Simulation summary

[r²SCAN] monoclinic LuWO₄ [P2/c], rhenium dopant on a tungsten site, 1 of 4 replaced: cell parameter a = 5.028 Å, b-axis length = 5.512 Å, c-axis length = 5.210 Å, average of the 6 shortest interatomic distances from the doping site = 2.034 Å, change in average atomic volume = 1.352 %
[r²SCAN] cubic MgTiF₆ (magnesium hexafluorotitanate) [Fm3̄m], indium dopant on a magnesium site, 1 of 4 replaced: cell parameter a = 7.531 Å, average of the 6 shortest interatomic distances from the doping site = 2.067 Å, change in average atomic volume = -6.198 %
[r²SCAN] trigonal W₂MoAl₃N₆ [P3m1], indium dopant on a molybdenum site, 1 of 4 replaced: cell parameter a = 3.022 Å, c-axis length = 17.08 Å, average of the 4 shortest interatomic distances from the doping site = 2.208 Å, change in average atomic volume = 1.173 %
[r²SCAN] Ni2In3 [P-3m1], Bi substituting for In (11-fold site), 1 in 18: cell parameter a = 4.398 Å, c-axis length = 5.314 Å, average of the 11 shortest interatomic distances from the doping site = 2.966 Å, change in average atomic volume = 1.193 %
[PBEsol] Mn₃N, film, in (112̄0) orientation,, ca. 8 Å thick (remark: doubtful): cell parameter a = 4.424 Å, b-axis length = 6.330 Å, avg. NN distance rNN = 2.006 Å, vertical height h between the lowest and highest atoms = 6.542 Å
[r²SCAN] tetragonal NiIn₂Te₄ [I4̄]: cell parameter a = 6.039 Å, c-axis length = 12.32 Å
[r²SCAN] γ-nickel orthosilicate, sulfur dopant on an oxygen site, 1 of 16 replaced: cell parameter a = 8.166 Å, mean separation between the doped site and its nearest neighbour (NN) = 2.084 Å, change in average atomic volume = 4.670 %
[r²SCAN] rutile germanium dioxide, sodium dopant on a germanium site, 1 of 16 replaced: cell parameter a = 4.452 Å, c-axis length = 2.887 Å, average of the 6 shortest interatomic distances from the doping site = 2.095 Å, change in average atomic volume = 2.518 %
[r²SCAN] tetragonal AgAlSiS₄ [I4̄], lead dopant on an aluminum site, 1 of 5 replaced: cell parameter a = 5.755 Å, c-axis length = 9.612 Å, average of the 4 shortest interatomic distances from the doping site = 2.688 Å, change in average atomic volume = 3.180 %
[r²SCAN] hexagonal Ba₃Ga₂Al₃ [P6₃/mmc]: cell parameter a = 5.943 Å, c-axis length = 14.74 Å
[PBEsol] TaMo2CrN2 [P4mm], Nb substituting for Ta, 1 in 4: cell parameter a = 3.028 Å, c-axis length = 7.568 Å, average of the 5 shortest interatomic distances from the doping site = 2.165 Å, change in average atomic volume = 0.046 %
[PBEsol] cubic AuCr₄GaS₈ [F4̄3m], zinc dopant on a gold site, 1 of 4 replaced (remark: not the ground state): cell parameter a = 9.931 Å, average of the 4 shortest interatomic distances from the doping site = 2.308 Å, change in average atomic volume = -0.543 %